transition-state theory on ωB97M-V//r²SCAN+rVV10 gives the reaction O-[C4H12NSi]* + Ru(EtCp)(dmpd) → O-Ru(EtCp)* + [C4H12NSi]dmpd (Ru(EtCp)(dmpd) = (2,4-dimethylpentadienyl)(ethylcyclopentadienyl)ruthenium) at a full inhibitor layer of bis(dimethylamino)dimethylsilane (bound by SiMe2(NMe2)2 + H* → SiC4H12N* + C2H7N; 2.1 per nm²) on non-crystalline SiO2 with 4.1 surface OH groups per square nanometer (1.45 nm² cell, gas at 10 Pa) (remark: not checked against measurements; from a constrained structure, not a true saddle; one patch of a glass that a learned potential made; the final products' energy is unknown; the slab has a lower form; with estimated vibrations) a log10 of the net rate per site in s⁻¹, ignoring competing reactions (150 °C) of -37.9, a log10 of the net rate per site in s⁻¹, ignoring competing reactions (250 °C) of -31.0 and a log10 of the net rate per site in s⁻¹, ignoring competing reactions (350 °C) of -26.2.